Si (space group Fd-3m), interstitial Ta at the 90° Shockley partial, Burgers vector 1/6⟨112⟩, line along ⟨110⟩, glide plane (111), core structure: glide set, with the double-period reconstruction, one defect per 15.4 Å of line
functional: HSE06 on r2SCAN geometries
remark: the same calculation in r2SCAN missed its lab check
E_b to the dislocation (q = 0, E_b > 0 attractive): 0.83 eV
E_b to the dislocation (q = +1, E_b > 0 attractive): 0.78 eV
E_b to the dislocation (q = -1, E_b > 0 attractive): 0.88 eV

hexagonal SiC (space group P63mc), S dopant on the C sublattice at the Si core of the 30° Shockley partial on the basal plane, 4H polytype, Burgers vector 1/3⟨1-100⟩, line along ⟨11-20⟩, glide plane (0001), core structure: glide set, with its core atoms paired along the line, one defect per 12.3 Å of line
functional: HSE06 on r2SCAN geometries
remark: the same calculation in r2SCAN missed its lab check in Si
E_b to the dislocation (E_b > 0 attractive), E_F − E_VBM = 0.72 eV: 0.81 eV
E_b to the dislocation (E_b > 0 attractive), E_F − E_VBM = 2.96 eV: 1.01 eV

cubic GaAs (space group F-43m), As vacancy at the As-core 90° Shockley partial, Burgers vector 1/6⟨112⟩, line along ⟨110⟩, glide plane (111), core structure: glide set, with the double-period reconstruction, one defect per 16.0 Å of line
functional: r2SCAN meta-GGA
remark: this method missed its lab check in Si; includes the potential of a charged line, which depends on the cell; a neighbour fills the vacancy at the core or in the bulk
defect–dislocation binding energy at midgap E_F, q = -1 at the core and q = +1 in the bulk, positive for attraction: 2.36 eV
E_b to the dislocation (q = -1, E_b > 0 attractive): 2.55 eV
E_b to the dislocation (q = -3, E_b > 0 attractive): 3.00 eV